DFT results

r²SCAN run on low-density a-InGaZnO₄ (ρ = 4.75 g/cm³), In atom (bonded to 5 O and 1 H; to 6 O without the defect; 2.13 Å from the defect) at an O vacancy holding two H (charge 0; as two H on metals; the missing O was bonded to 2 In, 1 Ga and 1 Zn; nearest metals In at 2.0 Å, Ga at 2.3 Å, In at 2.5 Å, Zn at 2.5 Å and Zn at 3.4 Å) (remark: not checked against measurements; a learned potential made the glass; with the core hole its sign may differ) finished: initial-state In 1s binding energy relative to the average for indium in the defect-free film = -0.09 eV, ΔEB(In 1s, initial state) with respect to the same site in the defect-free cell = 0.09 eV